Simulation summary

formula, system, functional, remark, result
neutral Ar atom interacting with a neutral Mn atom in vacuum, "lowest electronic state found, positive when Mn carries the partial positive charge", scalar-relativistic r2SCAN, -, dipole moment function μ(R) at R = 0.5 Å -0.31 D; dipole moment function μ(R) at R = 0.6 Å 1.85 D; dipole moment function μ(R) at R = 0.7 Å 3.17 D; dipole moment function μ(R) at R = 0.8 Å 2.45 D; dipole moment function μ(R) at R = 0.9 Å 1.73 D; dipole moment function μ(R) at R = 1 Å 0.61 D
the reaction HCOO* → CO2* + H* on Rh(211), -, harmonic transition-state theory on optB88-vdW//rev-vdW-DF2, the same calculation in rev-vdW-DF2 missed its lab check on barriers, "log10(k_f/s⁻¹) at 200 °C 1.6; log10(k_f/s⁻¹) at 300 °C 3.5; log10(k_f/s⁻¹) at 400 °C 4.9; log10 of the reverse rate constant in s⁻¹ at 300 °C, per site at unit coverages 4.3"
N2H4 on NH-precovered Mo(110) (7.1 NH/nm²), A = 1.12 nm², optB88-vdW//rev-vdW-DF2, the same calculation in rev-vdW-DF2 missed its lab check on clean surfaces; the layer has a lower arrangement that the search missed; the search may have missed a lower arrangement of the layer, adsorbate binding energy (negative = attractive) -1.05 eV; change in adsorption energy relative to the clean surface (positive = weaker binding) 0.67 eV
gas-phase reaction Hf(CH3)2Cp2 + C6H5OH → Hf(OC6H5)(CH3)2Cp + CpH, "second reactant: a molecular model of a phenolic hydroxyl; surface modeled: an oxidised carbon mask, or a resist", ωB97M-V//ωB97X-D3(BJ), "not checked against measurements; part of the path wasn't followed, so the barrier may be higher", enthalpic barrier at 298 K from infinitely separated reactants along the singlet reaction path 72.4 kJ mol⁻¹